Compound; Space group; System; Functional; Remark; Result
amorphous phase of In-Ga-Zn-O with 1:3:6 cation stoichiometry; -; metal with a share of the trapped electrons at an O vacancy (charge 0); r2SCAN ΔSCF; "not checked against measurements; a learned potential made the glass; some sites may ionize in a larger cell; some sites include a lasting rearrangement of the glass"; "mean Ga 2p core-level binding-energy shift over 19 Ga sites (relative to the Ga mean in the defect-free film) -0.27 eV; ΔEB(Ga 2p) relative to the Ga average in the defect-free film (minimum of 19 Ga sites) -0.91 eV; shift in Ga 2p core-electron binding energy (ΔCEBE) from the Ga average of the film without defects, maximum of 19 gallium sites 0.69 eV; site-to-site variation (1σ) in the Ga 2p core-level shift across the 19 sites where the atom in question is Ga 0.35 eV"
amorphous InGaZnO4 of low density (5.24 g/cm³); -; metal with a share of the trapped electrons at an O vacancy (charge 0); LAK ΔSCF on r2SCAN geometries; "not checked against measurements; a learned potential made the glass; some sites aren't minima in HSE06; some sites include a lasting rearrangement of the glass"; "mean Ga 2p core-level binding-energy shift over 24 Ga sites (relative to the Ga mean in the defect-free film) -0.34 eV; ΔEB(Ga 2p) relative to the Ga average in the defect-free film (minimum of 24 Ga sites) -0.69 eV; shift in Ga 2p core-electron binding energy (ΔCEBE) from the Ga average of the film without defects, maximum of 24 gallium sites 0.14 eV; site-to-site variation (1σ) in the Ga 2p core-level shift across the 24 sites where the atom in question is Ga 0.24 eV; mean Zn 2p core-level binding-energy shift over 15 Zn sites (relative to the Zn mean in the defect-free film) 0.11 eV; ΔEB(Zn 2p) relative to the Zn average in the defect-free film (minimum of 15 Zn sites) -0.55 eV"
beta-Ga2O3; C2/m; vacancy of O, charge 0, on the O site with 3 Ga at 1.84 to 1.94 Å, atom: Ga with 3 O at 1.88 to 1.93 Å and 1 Ga at 2.51 Å, 1.6 Å from the defect; PBEsol ΔSCF on r2SCAN geometries; such values missed their lab check, which had only other elements; "Ga 2p BE shift referenced to the same crystallographic site in the pristine host -0.38 eV; Ga 2p binding energy minus its site-averaged value in the defect-free lattice -0.31 eV"
amorphous phase of In-Ga-Zn-O with 1:3:2 cation stoichiometry; -; "Ga atom (neighbours O at 1.84, 1.84 and 1.90 Å; H at 1.58 Å; nearest metal In at 3.00 Å; 1.58 Å from the defect) at an O vacancy holding one H (charge -1; as H on metal; the missing O was bonded to 2 In and 1 Ga; nearest metals In at 1.4 Å, In at 1.8 Å, Ga at 2.3 Å, Zn at 3.4 Å and Zn at 3.4 Å)"; LAK ΔSCF on r2SCAN geometries; "not checked against measurements; a learned potential made the glass; metals trap two of the electrons, and in HSE06 such forms are almost never as stable as charge +1; without the cell's charged background, about 0.2 eV higher per unit of positive charge"; ΔEB(Ga 2p) with respect to the pristine-film Ga average -0.38 eV
zinc-blende GaAs; F-43m; interstitial O, charge -2, atom: Ga with 1 O at 2.06 Å and 4 As at 2.45 to 2.70 Å, 2.1 Å from the defect; r2SCAN ΔSCF; "such values missed their lab check, which had only other elements; one k-point can split like atoms by about 0.3 eV"; "Ga 2p core-level shift relative to the perfect crystal -0.77 eV; initial-state term of ΔEB(Ga 2p) (defective minus perfect crystal) -0.89 eV; ΔEB(Ga 2p) due to final-state effects (vs. the pristine host) 0.12 eV"
ZnO; -; substitutional Ga on the Zn site neighboring substitutional N on the O site, charge 0, atom: Ga with 1 N at 1.84 Å and 3 O at 1.90 to 1.91 Å, part of the defect; HSE06 ΔSCF on r2SCAN geometries; such values missed their lab check, which had only other elements; Ga 2p binding energy minus that of gallium substituting for zinc in charge state +1 -1.15 eV
amorphous indium-gallium oxide (1:5 In:Ga); -; "Ga atom (with a share of the trapped electrons; neighbours O at 1.88, 1.92 and 2.02 Å; nearest metal Ga at 2.48 Å; 2.39 Å from the defect) at interstitial H (charge -1; as a hydroxyl; nearest metals Ga at 2.4 Å, Ga at 2.4 Å, In at 2.5 Å, In at 2.6 Å and Ga at 3.0 Å)"; r2SCAN ΔSCF; "not checked against measurements; a learned potential made the glass; metals trap two of the electrons, and in HSE06 such forms are almost never as stable as charge +1; without the cell's charged background, about 0.2 eV higher per unit of positive charge"; ΔEB(Ga 2p) with respect to the pristine-film Ga average -0.53 eV
amorphous phase of In-Ga-Zn-O with 4:2:3 cation stoichiometry; -; "Ga atom (neighbours O at 1.81, 1.83, 1.84 and 1.87 Å; nearest metal Zn at 3.08 Å), quenched sample no. 3, free of defects"; LAK ΔSCF on r2SCAN geometries; "not checked against measurements; a learned potential made the glass"; ΔEB(Ga 2p) with respect to the pristine-film Ga average -0.22 eV
GaN; -; substitutional S on the N site neighboring a vacant Ga site, charge -2, atom: Ga with 3 N at 1.92 to 1.94 Å and 1 S at 2.25 Å, 2.3 Å from the defect; r2SCAN ΔSCF; such values missed their lab check, which had only other elements; "Ga 2p core-level shift relative to the perfect crystal -0.47 eV; initial-state term of ΔEB(Ga 2p) (defective minus perfect crystal) -0.35 eV; ΔEB(Ga 2p) due to final-state effects (vs. the pristine host) -0.12 eV"
amorphous indium-gallium oxide (1:2 In:Ga); -; "nearest metal to an H on metal at an O vacancy holding one H (charge -1; with two electrons trapped on metals)"; r2SCAN ΔSCF; "not checked against measurements; a learned potential made the glass; without the cell's charged background, about 0.2 eV higher per unit of positive charge; some sites may ionize in a larger cell; most sites are probably less stable than at charge +1"; "mean Ga 2p core-level binding-energy shift over 4 Ga sites (relative to the Ga mean in the defect-free film) -0.21 eV; ΔEB(Ga 2p) relative to the Ga average in the defect-free film (minimum of 4 Ga sites) -0.50 eV; shift in Ga 2p core-electron binding energy (ΔCEBE) from the Ga average of the film without defects, maximum of 4 gallium sites 0.12 eV"
amorphous phase of In-Ga-Zn-O with 1:1:2 cation stoichiometry; -; "Ga atom (neighbours O at 1.81, 1.88 and 1.88 Å; H at 1.56 Å; nearest metal Zn at 2.71 Å; 1.56 Å from the defect) at interstitial H (charge -1; as H on metal; nearest metals Ga at 1.6 Å, Zn at 1.9 Å, Zn at 2.3 Å, In at 3.0 Å and Zn at 3.2 Å)"; LAK ΔSCF on r2SCAN geometries; "not checked against measurements; a learned potential made the glass; usually not the lowest form at this charge; includes a lasting rearrangement of the glass; without the cell's charged background, about 0.2 eV higher per unit of positive charge"; ΔEB(Ga 2p) with respect to the pristine-film Ga average 0.18 eV
amorphous indium-gallium oxide (3:1 In:Ga); -; nearest metal to an H on metal at an O vacancy holding one H (charge +1); HSE06 ΔSCF on r2SCAN geometries; "not checked against measurements; a learned potential made the glass; without the cell's charged background, about 0.2 eV higher per unit of positive charge"; "mean Ga 2p core-level binding-energy shift over 7 Ga sites (relative to the Ga mean in the defect-free film) 0.24 eV; ΔEB(Ga 2p) relative to the Ga average in the defect-free film (minimum of 7 Ga sites) -0.08 eV; shift in Ga 2p core-electron binding energy (ΔCEBE) from the Ga average of the film without defects, maximum of 7 gallium sites 0.48 eV"
amorphous phase of In-Ga-Zn-O with 2:1:1 cation stoichiometry; -; "Ga atom (neighbours O at 1.89, 1.92, 1.99 and 2.08 Å; H at 1.58 Å; nearest metal Zn at 2.88 Å; 1.58 Å from the defect) at an O vacancy holding two H (charge 0; as two H on metals; the missing O was bonded to 2 Ga and 1 Zn; nearest metals Ga at 1.9 Å, Zn at 1.9 Å, Ga at 2.2 Å, Ga at 2.8 Å and In at 3.6 Å)"; HSE06 ΔSCF on r2SCAN geometries; "not checked against measurements; a learned potential made the glass; includes a lasting rearrangement of the glass"; ΔEB(Ga 2p) with respect to the pristine-film Ga average -0.31 eV
amorphous phase of In-Ga-Zn-O with 3:2:1 cation stoichiometry; -; "Ga atom (neighbours O at 1.85, 1.89, 1.91 and 2.03 Å; H at 1.67 Å; nearest metal Ga at 2.79 Å; 1.67 Å from the defect) at an O vacancy holding one H (charge -1; as H on metal; the missing O was bonded to 2 In and 2 Ga; nearest metals Ga at 2.0 Å, In at 2.1 Å, In at 2.2 Å, Ga at 2.2 Å and In at 3.5 Å)"; r2SCAN ΔSCF; "not checked against measurements; a learned potential made the glass; metals trap two of the electrons, and in HSE06 such forms are almost never as stable as charge +1; without the cell's charged background, about 0.2 eV higher per unit of positive charge"; ΔEB(Ga 2p) with respect to the pristine-film Ga average -0.46 eV
amorphous gallium-zinc oxide (1:2 Ga:Zn); -; "Ga atom (with a share of the trapped electrons; neighbours O at 1.85, 1.91 and 1.99 Å; nearest metal Ga at 2.42 Å; 1.72 Å from the defect) at an O vacancy (charge 0; the missing O was bonded to 2 Ga and 2 Zn; nearest metals Ga at 1.6 Å, Ga at 1.7 Å, Zn at 2.6 Å, Zn at 2.8 Å and Zn at 3.3 Å)"; r2SCAN ΔSCF; "not checked against measurements; a learned potential made the glass; includes a lasting rearrangement of the glass"; ΔEB(Ga 2p) with respect to the pristine-film Ga average -0.24 eV
amorphous phase of In-Ga-Zn-O with 1:2:1 cation stoichiometry; -; "Ga atom (with a share of the trapped electrons; neighbours O at 1.92, 1.93 and 1.96 Å; nearest metal Ga at 2.58 Å; 1.51 Å from the defect) at an O vacancy (charge 0; the missing O was bonded to 2 Ga and 1 Zn; nearest metals Ga at 1.5 Å, Ga at 1.6 Å, Zn at 2.1 Å, Zn at 3.4 Å and Ga at 3.5 Å)"; r2SCAN ΔSCF; "not checked against measurements; a learned potential made the glass"; ΔEB(Ga 2p) with respect to the pristine-film Ga average 0.02 eV
amorphous phase of In-Ga-Zn-O with 3:1:1 cation stoichiometry; -; "metal with a share of the trapped electrons at interstitial H (charge -1; with two electrons trapped on metals)"; LAK ΔSCF on r2SCAN geometries; "not checked against measurements; a learned potential made the glass; without the cell's charged background, about 0.2 eV higher per unit of positive charge; most sites may ionize in a larger cell; some sites include a lasting rearrangement of the glass; most sites are probably less stable than at charge +1"; "mean Ga 2p core-level binding-energy shift over 5 Ga sites (relative to the Ga mean in the defect-free film) -0.72 eV; ΔEB(Ga 2p) relative to the Ga average in the defect-free film (minimum of 5 Ga sites) -0.94 eV; shift in Ga 2p core-electron binding energy (ΔCEBE) from the Ga average of the film without defects, maximum of 5 gallium sites -0.28 eV"
amorphous In-Ga oxide (In:Ga = 1:1); -; "Ga atom (neighbours O at 1.84, 1.95, 1.97, 1.98 and 2.02 Å; nearest metal Ga at 2.82 Å; 2.48 Å from the defect) at an O vacancy (charge +2; the missing O was bonded to 1 In and 3 Ga; nearest metals In at 2.0 Å, Ga at 2.3 Å, Ga at 2.5 Å, Ga at 2.6 Å and Ga at 2.9 Å)"; LAK ΔSCF on r2SCAN geometries; "not checked against measurements; a learned potential made the glass; without the cell's charged background, about 0.2 eV higher per unit of positive charge"; ΔEB(Ga 2p) with respect to the pristine-film Ga average 0.53 eV